crystal, case, theory, remark, result
dissociation of adsorbed HCOOH into adsorbed COOH and H on CO-precovered Ir(111) (7.8 CO per nm²), in-plane cell area 1.03 nm², r²SCAN+rVV10//rev-vdW-DF2, "the same calculation in rev-vdW-DF2 missed its lab check on clean surfaces' barriers; the layer rearranges into a higher form than its reference, and a lower one may exist; the saddle is mainly another motion than the bond's breaking", "activation energy from the adsorbed reactant 0.77 eV; activation barrier for the back reaction starting from separately adsorbed products 1.21 eV; change in transition-state energy from the clean surface, with both energies relative to the gas 0.28 eV"
HCOOH(ads) → HCOO(ads) + H(ads) on Mo(321) at a PhEt precoverage of 1.2 nm⁻², "1.67 nm² cell, PhEt: ethylbenzene", rev-vdW-DF2, this method missed its lab check on clean surfaces' barriers, activation energy from the adsorbed reactant 0.46 eV; activation barrier for the back reaction starting from separately adsorbed products 1.82 eV
decomposition of surface-bound CH3CH2CH2 to surface-bound CH3CHCH2 and hydrogen adatom on Rh(100), -, RPBE//rev-vdW-DF2, -, activation energy from the adsorbed reactant 0.42 eV
elementary step Co(CH3N(CH2)CH2CH2N(CH3)CH3)(ads) → Co(ads) + CH3N(CH2)CH2CH2N(CH3)CH3(ads) on the mixed Co/Si-terminated CoSi2(110) surface, -, optB88-vdW//rev-vdW-DF2, the same calculation in rev-vdW-DF2 missed its lab check; an earlier saddle may be higher, activation energy from the adsorbed reactant 0.52 eV